Crystal & Symmetry & Case & Functional & Summed spin population Σρ(Hf) [electrons] & Summed spin population Σρ(Mo) [electrons] & Summed spin population Σρ(O) [electrons] \\
\hline
monoclinic HfO₂ & #14 & molybdenum in an interstitial position (Moᵢ), defect charge +3, electron spin 1/2, point symmetry ~C1 & DD-PBE0 on HSE06 geometries & 0.06 & 0.70 & 0.24 \\